According to r2SCAN, LiGaSi2N4 (I-4) has a ΔHf of -1.13 eV per atom.
According to r²SCAN+U, KNiO2 (P4/nmm) has a ΔHf of -1.11 eV per atom.